Computed values

Within r2SCAN meta-GGA, a Zn atom (with a share of the trapped electrons; neighbours O at 1.97 and 2.07 Å; H at 2.02 Å; nearest metal In at 2.75 Å; 1.91 Å from the defect) at an O vacancy holding one H (charge -1; as H on metal; the missing O was bonded to 1 Ga and 2 Zn; nearest metals Ga at 1.7 Å, Zn at 1.9 Å, Zn at 2.1 Å, Ga at 3.2 Å and Ga at 3.6 Å) in InGaZnO₄ (amorphous) (remark: such values missed their lab check; a learned potential made the glass; it may ionize in a larger cell; metals trap two of the electrons, and in HSE06 such forms are almost never as stable as charge +1) is found to have a zinc-67 quadrupolar coupling C_Q of 24.6 MHz and an asymmetry parameter of the nuclear quadrupole interaction of 0.83.